We ran HSE06 on Fr3YLu2S6 in C2/m (at 4 GPa) (remark: doubtful) and found that its mean electron effective mass is 0.40 electron masses.